Simulation summary

Crystal	Symmetry	System	Functional	Remark	Result
initially bare Si(100), with buckled dimers (p(2×2)), then modified (added Br: 10.2 per nm²)	-	recoil ejection of SiBr3 from the surface, kick along the outward normal to the group SiBr3 as a whole, which has 1 Si-Si bond to the surface and whose Si lies 1.15 Å below the highest atom, 1.18 nm² cell at 0 K	r²SCAN	on a coarse k-mesh that may miss the band edges	calculated band gap of the slab (before the kick) 1.74 eV
Al2O3	R-3c	cleavage through a sheet of Si on Al sites in the (01-12) plane, corundum-type structure, 2.05 Si per nm² or 1 per 2 primitive cells of the plane, neutral cell, cut between atomic planes 1.35 Å apart, with O outermost on both sides, with Si on the relaxed surface after cleaving	r²SCAN	may depend on the slab's thickness; on a k-mesh that may miss the band edges	calculated band gap of the slab (with its surface states) 2.08 eV